First-principles data

According to r2SCAN+rVV10, a silver dopant on a zinc site (AgZn) in chalcopyrite-type ZnSnP2 (1 in 8) (remark: doubtful: it includes the strain energy of another functional's geometry) has a substitution energy of 1.67 eV.
According to vdW-DF-C09, Ag5AuIn4Sb4 (P-1) (remark: doubtful: it includes the strain energy of another functional's geometry) has an energy of mixing from Au3In2Sb2 and Ag3In2Sb2 in the C2/m structure of -3.654 meV/atom.
At the DFT (PBEsol) level, La6AgGa(100) (I4/mmm) (13.3 Å film) shows a surface energy of 0.80 J/m².
According to r2SCAN meta-GGA, Ba8Pd3Cu (R-3m) has a density of states within about 0.4 eV of the Fermi level of 0.772 states/eV per atom.
At the HSE06 hybrid DFT level, ordered Cd0.8Hg0.2Te(010) (Cm) (9.2 Å film) shows an ionization potential of 5.69 eV.
According to DFT (PBEsol), MgIn2SnO6 (R3) has a theoretical band gap of 1.83 eV.
At the N12 level, a (010)-oriented slab of Cs2HOCl (about 9 Å thick (on the ordered crystal's own axes), with K for the outermost Cs) shows an ionization potential of 4.76 eV.
At the r2SCAN meta-GGA level, an iron dopant on a germanium site (FeGe) in Ba2GeSe4 (P21/m) (1 in 4) shows a lattice constant a of 7.138 Å, a lattice constant b of 6.981 Å, a lattice constant c of 9.233 Å, a mean distance from the doped site to its 4 nearest neighbours of 2.332 Å and a change in volume per atom of -1.291 %.